Calculated properties

rev-vdW-DF2 run on Ta(CH3)2 adsorbed on Al-terminated Al3Ta(110) (remark: this method missed its lab check) finished: formation energy relative to Ta(s), CH₄(g) and H₂(g) = 1.86 eV